First-principles data

the aluminum iridium oxide Al2IrO6 (P-31m) was studied in r2SCAN+rVV10 (remark: the magnetic order is undecided), where its largest atomic moment equals 1.06 μB and its magnetisation equals 0.00 T.

Within r²SCAN, the (110) facet of PrTh3 intermetallic (Pm-3m) is found to have a surface energy of 1.15 J/m2.

Within r2SCAN+U, the iron titanium oxide Fe11Ti4O20 (C2/c) is found to have a magnetic moment of 1.03 μB/atom.

Within r2SCAN+U, the nickel platinum oxide Ni3PtO5 (Pm) is found to have a formation energy of -1.03 eV/atom.

hexagonal Laves phase NbFe2 was studied in r²SCAN, where its density equals 8.25 g/cm³, its energy above competing phases equals 3 meV/atom, its cohesive energy equals 5.28 eV/atom and its states at Fermi level equals 0.88 per eV per atom.

the thorium tantalum iridium oxide Th2TaIr5O2 (I4/mmm) was studied in r²SCAN, where its shear modulus equals 75 GPa and its Young's modulus equals 199 GPa.

chalcopyrite ZnSiN2 was studied in AFQMC on the volume (with the RPA's size correction), where its volume by AFQMC equals 10.30 Å³ per atom, its correction by AFQMC to the volume equals 0.7 % and its bulk modulus by AFQMC equals 211 GPa.

Within PBEsol, the manganese zinc carbide Mn3Zn3C (Pbcm) is found to have a shear modulus of 83 GPa and a Young's modulus of 209 GPa.

the lanthanum magnesium silicide LaMgSi2 (Cmcm) was studied in r²SCAN, where its shear modulus equals 42 GPa and its Young's modulus equals 106 GPa.

Fe2 Ge1 S8 Zn3 (Pc) was studied in HSE06, where its magnetic moment equals 0.00 μB/atom.

the strontium copper fluoride SrCu2F6 (C2/m) was studied in r²SCAN, where its density equals 4.18 g/cm³, its energy above competing phases equals 48 meV/atom and its cohesive energy equals 4.25 eV/atom.

Within r2SCAN+U, the gadolinium molybdenum oxide GdMo16O44 (P1) is found to have a bulk modulus of 36 GPa.